Computed values

We ran a mean-field microkinetic model on RPBE//rev-vdW-DF2 (worse than guessing on published processes) on thermal ALD of Ru on Ru(0001) from Ru(Me-amd)2(CO)2, then O2 (doses: 10 Pa for 2 s then 100 Pa for 10 s, with 5 s purges, Me-amd: N,N'-dimethylacetamidinate) (remark: this model missed its lab check; the model has no sink for the precursor's carbon, so any that stays limits growth; etching; that may be false, as this functional puts deposition too far uphill; etching may be this functional's error) and found that its net Ru loading per cycle at T = 400 °C is -1.2 atoms/nm².
When the reaction CH3N(CH2)NH2* → CH3N(CH)NH2* + H* on Ni(111) is calculated with rev-vdW-DF2, the C-H bond length in the transition state (breaking bond) is 1.66 Å, the ν‡ (magnitude of the imaginary frequency, fixed slab) is 875 cm⁻¹, the Q_ads^TS (Bader, net) is -0.25 e and the ZPE correction to E_a,fwd is -0.16 eV.
When the reaction O-SiMe3* + H → O-SiMe2* + CH4 (ligand's removal by a hydrogen atom; following O-H* + SiMe3(NMe2) → O-SiMe3* + HNMe2; the grafted Si is bonded to one O of the surface) on α-cristobalite SiO₂(101) terminated by 4.9 non-geminal single silanol groups per nm² (surface supercell of 1.63 nm²) is calculated with r²SCAN+rVV10 (remark: not checked against measurements), the adsorption energy before reaction, E(adsorbed) − E(separated) is -0.02 eV, the energy of the separated products relative to the separated reactants is -0.65 eV, the energy of the adsorbed products relative to the separated reactants, before desorption is -0.82 eV and the desorption energy of the gaseous product is 0.17 eV.
When an In atom (with a share of the trapped electrons; neighbours O at 2.10, 2.23, 2.31, 2.43 and 2.45 Å; nearest metal In at 2.81 Å; 2.02 Å from the defect) at an O vacancy (charge 0; the missing O was bonded to 3 In and 1 Ga; nearest metals In at 2.0 Å, Ga at 2.0 Å, In at 2.2 Å, In at 2.5 Å and Zn at 3.5 Å) in low-density a-InGaZnO₄ (ρ = 4.75 g/cm³) is calculated with r2SCAN (remark: a learned potential made the glass), the n_s(defect) − n_s(no defect) within the same atom's sphere is 0.08.
When Ce-substituted tetragonal HfO₂ (P42/nmc) with a dopant cation fraction of 12.5% and dopant clustering on neighboring sites (relaxed lattice, Hf₂₈Ce₄O₆₄ simulation cell) is calculated with r²SCAN+rVV10 (remark: the tetragonal cell is distorted, and is tetragonal only on average), the volume/cation is 34.09 Å^3.
When the gas-phase dissociative ionization e⁻ + Al(NEt2)3 → Al(NEt2)2 + NEt2⁺ (rearranged) + 2 e⁻ is calculated with PBE0-D3(BJ)//ωB97X-D3(BJ) (remark: not checked against measurements), the thermodynamic threshold (T = 0 K) is 8.91 eV.
When an O atom (bonded to 2 In and 1 Ga; 3.23 Å from the defect) at an O vacancy (charge +2; the missing O was bonded to 1 In and 2 Ga; nearest metals Ga at 2.2 Å, In at 2.3 Å, Ga at 2.4 Å, Ga at 3.4 Å and Zn at 3.5 Å) in amorphous mixed oxide of indium, gallium and zinc in the atomic proportions 2:3:1 is calculated with HSE06 on r²SCAN geometries (remark: such values missed their lab check; a learned potential made the glass), the ¹⁷O NMR quadrupolar coupling parameter C_Q is 5.04 MHz.
When aqueous [Ru(C3H4N2)(H2O)5]³⁺ (octahedral, doublet, ligand bound by 1 ring N, protonated at ring N; ligand, in any protonation state: imidazole) is calculated with ωB97M-V/SMD//B3LYP-D4 with no outer waters, the Wiberg bond index between Ru and the ring N of the ligand is 0.57, the Ru–O_w Wiberg bond index (min) is 0.32 and the maximum Ru–OH₂ Wiberg bond index is 0.40.